First-principles data

r2SCAN+D3(BJ) run on SnPt3Se8 in P-3m1, trigonal, neutral Se vacancy (site 1 of 4), 36-site supercell finished: mean outward shift of the defect site's first shell of neighbours = 0.003 Å, largest shift of a host atom = 0.111 Å
vdW-DF-cx run on InGa3PAs3 in Pmm2, neutral P vacancy, 32-atom cell, from the pure elements (remark: doubtful: it includes the strain energy of another functional's geometry) finished: formation energy = 2.35 eV
HSE06 run on CdHg6Te7 in Cm, Br substituting for Te (site 6 of 7), 1 in 21 finished: computed gap between filled and empty levels = 0.000 eV
PET-OMat-S (machine-learned potential) run on GdPd2Ga3 in P6/mmm, hexagonal finished: bulk modulus = 101 GPa